DFT results

formula	method	remark	rate per path of exchange with a surface atom (25 °C) [s⁻¹]	rate per path of exchange with a surface atom (100 °C) [s⁻¹]	rate per path of exchange with a surface atom (250 °C) [s⁻¹]	rate per path of exchange with a surface atom (400 °C) [s⁻¹]
individual Co atom on the (110) surface of Cu	transition-state theory on PBEsol with r2SCAN+rVV10's prefactor	the same calculation in r2SCAN+rVV10 missed its lab check on barriers; the adatom is metastable, as it's lower once it enters or rearranges the surface; the prefactor is assumed, and may be tenfold off	2.4e+06	4.3e+07	1.2e+09	7.2e+09
a single Co adatom on Ru(0001) with Pb in a quarter of its top layer	transition-state theory on r2SCAN+rVV10 with PBEsol's prefactor	not checked against measurements; the adatom is metastable, as it's lower once it enters or rearranges the surface; the slab's magnetism may be an artefact; the added element's arrangement is assumed; the prefactor is assumed, and may be tenfold off	6.4e-06	0.027	380	75000
a single Fe adatom on Ag(100)	transition-state theory on PBEsol with r2SCAN+rVV10's prefactor	the same calculation in r2SCAN+rVV10 missed its lab check on barriers; the prefactor is assumed, and may be tenfold off	16000	770000	6.6e+07	7.7e+08
individual Si atom on the (211) surface of W	transition-state theory on r2SCAN+rVV10 with PBEsol's prefactor	this method missed its lab check on barriers; the program warned about an electronic state; the slab's magnetism may be an artefact; the prefactor is assumed, and may be tenfold off	1.2e-29	2.7e-21	9.4e-12	1.8e-06
individual Ge atom on the (100) surface of Fe	transition-state theory on r2SCAN+rVV10 with RPBE's prefactor	this method missed its lab check on barriers; the prefactor is assumed, and may be tenfold off	1.2e-08	0.00016	7.6	3000